Within r²SCAN, wurtzite zinc(II) sulfide is found to have a dNN(Zn–S) of 2.33 Å.
Within r²SCAN, monoclinic Al1 O4 W1 [No. 12] is found to have a dNN(Al–O) of 1.88 Å and a dNN(W–O) of 1.91 Å.
Within r²SCAN, FeTi4S8 [C2/m] is found to have a dNN(Ti–S) of 2.40 Å and a dNN(Fe–S) of 2.45 Å.
monoclinic Ac1 Rb1 S3 Sn1 [No. 11] was studied in r2SCAN+rVV10, where its dNN(Sn–S) equals 2.52 Å, its dNN(Ac–S) equals 2.94 Å and its dNN(Rb–S) equals 3.37 Å.
Within r²SCAN, Ba2Si3O8 [P21] is found to have a dNN(Si–O) of 1.58 Å and a dNN(Ba–O) of 2.66 Å.
Within r²SCAN, hexagonal B1 Ba3 O3 P1 [No. 194] is found to have a dNN(B–O) of 1.39 Å, a dNN(Ba–O) of 2.73 Å and a dNN(Ba–P) of 3.40 Å.
perovskite CuSeO3 [Pnma] was studied in r²SCAN, where its dNN(Se–O) equals 1.71 Å and its dNN(Cu–O) equals 1.91 Å.
Within r2SCAN+U, perovskite MnVO3 [No. 62] is found to have a dNN(V–O) of 1.85 Å and a dNN(Mn–O) of 2.09 Å.
reidite (zirconium orthosilicate) was studied in r²SCAN, where its dNN(Si–O) equals 1.65 Å and its dNN(Zr–O) equals 2.15 Å.
Within r²SCAN, LiV2O4 spinel is found to have a dNN(Li–O) of 1.93 Å and a dNN(V–O) of 1.97 Å.
tetragonal In1 Pd2 Th2 [No. 127] was studied in r²SCAN, where its nearest-neighbour spacing d(Pd–Pd) equals 2.86 Å, its dNN(Th–Pd) equals 2.92 Å and its dNN(Pd–In) equals 3.10 Å.
Within r2SCAN+rVV10, rhombohedral diboron trisulfide [No. 167] is found to have a dNN(B–S) of 1.82 Å.
Within r2SCAN+rVV10, hexagonal niobium(IV) selenide [No. 194] is found to have a dNN(Nb–Se) of 2.60 Å.
monoclinic S3 Te1 Ti2 [No. 6] was studied in r2SCAN+rVV10, where its dNN(Ti–S) equals 2.39 Å and its dNN(Ti–Te) equals 2.79 Å.
WC-type ZrSe [P-6m2] was studied in r²SCAN, where its dNN(Zr–Se) equals 2.75 Å.
Within r2SCAN+rVV10, triclinic Cl6 Cu2 Rh1 [No. 2] is found to have a dNN(Cu–Cl) of 2.19 Å and a dNN(Rh–Cl) of 2.34 Å.
BaSrCuSi [R3m] was studied in r2SCAN+rVV10, where its dNN(Cu–Si) equals 2.46 Å, its dNN(Sr–Cu) equals 3.19 Å and its dNN(Ba–Si) equals 3.32 Å.
rhombohedral Mg1 O1 Sc2 [No. 166] was studied in r²SCAN, where its dNN(Sc–O) equals 2.22 Å and its dNN(Sc–Mg) equals 3.21 Å.
Within r2SCAN+rVV10, trigonal Bi1 Rh1 S2 [No. 156] is found to have a dNN(Rh–S) of 2.34 Å and a dNN(Bi–S) of 2.66 Å.
monoclinic C3 Cr2 Yb2 [No. 12] was studied in r²SCAN, where its dNN(Cr–C) equals 1.85 Å and its dNN(Yb–C) equals 2.45 Å.
rhombohedral Ba2 Rh1 Sn1 [No. 160] was studied in r2SCAN+rVV10, where its dNN(Rh–Sn) equals 2.67 Å, its dNN(Ba–Rh) equals 3.43 Å and its dNN(Ba–Sn) equals 3.44 Å.
Within r2SCAN+rVV10, rhombohedral zirconium(I) bromide [No. 166] is found to have a dNN(Zr–Br) of 2.77 Å.
LaY15O24 [C2] was studied in r²SCAN, where its dNN(Y–O) equals 2.23 Å and its dNN(La–O) equals 2.35 Å.
Within r2SCAN+rVV10, monoclinic Ca2 Cd1 I6 [No. 12] is found to have a dNN(Cd–I) of 3.02 Å and a dNN(Ca–I) of 3.11 Å.